First-principles data

Crystal	Space group	System	Method	Remark	Result
K2HfCl2I4	C2/m	-	r2SCAN	-	mean electronic relative permittivity 3.495; long-wavelength refractive index (mean over directions) 1.869
lead metatantalate	P4/mmm	+2.25% uniaxial strain parallel to [001]	PBEsol	-	mean electronic relative permittivity 6.110; long-wavelength refractive index (mean over directions) 2.472; birefringence (extraordinary less ordinary index) -0.095
Ca4H7F	P-43m	-	PBEsol	doubtful	mean electronic relative permittivity 4.154; long-wavelength refractive index (mean over directions) 2.038
Li3Y2ScS3Te3	P31m	-	PBEsol	-	mean electronic relative permittivity 6.974; long-wavelength refractive index (mean over directions) 2.641